Y3Pt2Si3 (space group Cmcm) by r²SCAN → free-carrier plasma frequency 2.76 eV, Fermi velocity vF (rms) 4.84 ×10⁵ m/s, electrical resistivity times electron MFP 33.1 ×10⁻¹⁶ Ω m², minimum plasma energy ħω_p 1.98 eV, ħω_p (max) 3.39 eV, ρ × λ (best axis) 24.0 ×10⁻¹⁶ Ω m²
Ti4SbN2S (space group P-6m2) by r²SCAN → free-carrier plasma frequency 3.83 eV, Fermi velocity vF (rms) 3.92 ×10⁵ m/s, electrical resistivity times electron MFP 14.3 ×10⁻¹⁶ Ω m², minimum plasma energy ħω_p 3.39 eV, ħω_p (max) 4.03 eV, ρ × λ (best axis) 12.7 ×10⁻¹⁶ Ω m²